Simulation summary

compound & case & method & Rh-F distance (breaking bond) [Å] & Rh-F Mayer bond order (breaking bond) & B-Cl distance (breaking bond) [Å] & B-Cl Mayer bond order (breaking bond) & Rh-Cl distance (forming bond) [Å] & Rh-Cl Mayer bond order (forming bond) \\
\hline
the transition state of the gas-phase ligand exchange RhF6 + BCl3 → RhClF5 + BCl2F & quartet path & ωB97X-D3(BJ) & 2.95 & 0.05 & 1.94 & 0.80 & 3.25 & 0.12 \\